First-principles data

[ωB97M-V//ωB97X-D3(BJ)] gaseous RhBr4⁻, triplet, anion of: rhodium tetrabromide (remark: a ground state's spin is unsure): singlet energy relative to the triplet (without ZPE) = 0.10 eV
[ωB97M-V//ωB97X-D3(BJ)] gaseous PtF4, name: platinum tetrafluoride (remark: the singlet is spin-contaminated, so the true gap is probably about twice this): singlet energy relative to the triplet (without ZPE) = 0.27 eV
[ωB97M-V//ωB97X-D3(BJ)] gaseous TiH2Cl⁺, triplet, rearranged, cation of: chlorodihydridotitanium (remark: the singlet is spin-contaminated, so the true gap is probably about twice this): singlet energy relative to the triplet (without ZPE) = 0.40 eV
[r2SCAN-D4//ωB97X-D3(BJ)] gaseous HfCp2H⁻, triplet, anion of: bis(cyclopentadienyl)hydridohafnium (remark: a ground state's spin is unsure; more diffuse functions might bind the anion more): singlet energy relative to the triplet (without ZPE) = 0.14 eV
[B2GP-PLYP-D3(BJ)//ωB97X-D3(BJ)] gaseous MoCl4(PMe3)2, name: tetrachlorobis(trimethylphosphine)molybdenum (remark: the singlet is spin-contaminated, so the true gap is probably about twice this): singlet energy relative to the triplet (without ZPE) = 0.41 eV
[B2GP-PLYP-D3(BJ)//ωB97X-D3(BJ)] gaseous RhFCl⁻, triplet, anion of: chlorofluororhodium (remark: the singlet is spin-contaminated, so the true gap is probably about twice this): singlet energy relative to the triplet (without ZPE) = 0.50 eV
[r2SCAN-D4//ωB97X-D3(BJ)] gaseous WF2Cl⁺, triplet, cation of: chlorodifluorotungsten (remark: the singlet is spin-contaminated, so the true gap may differ much; a ground state's spin is unsure): singlet energy relative to the triplet (without ZPE) = 0.05 eV
[PBE0-D3(BJ)//ωB97X-D3(BJ)] gaseous MoOF⁻, triplet, anion of: fluorooxomolybdenum (remark: the singlet is spin-contaminated, so the true gap is probably about twice this): singlet energy relative to the triplet (without ZPE) = 0.28 eV
[B2GP-PLYP-D3(BJ)//ωB97X-D3(BJ)] gaseous ReCl5, name: rhenium pentachloride (remark: the singlet is spin-contaminated, so the true gap is probably about twice this): singlet energy relative to the triplet (without ZPE) = 0.29 eV
[B2GP-PLYP-D3(BJ)//ωB97X-D3(BJ)] gaseous Ge(OH)⁻, triplet, anion of: hydroxogermanium (remark: the singlet is spin-contaminated, so the true gap is probably about twice this): singlet energy relative to the triplet (without ZPE) = 0.20 eV
[ωB97M-V//ωB97X-D3(BJ)] gaseous Zr(NH2)⁻, triplet, anion of: amidozirconium (remark: the singlet is spin-contaminated, so the true gap is probably about twice this): singlet energy relative to the triplet (without ZPE) = 0.27 eV
[r2SCAN-D4//ωB97X-D3(BJ)] gaseous ZrCp2, name: bis(cyclopentadienyl)zirconium (remark: the singlet is spin-contaminated, so the true gap is probably about twice this): singlet energy relative to the triplet (without ZPE) = 0.17 eV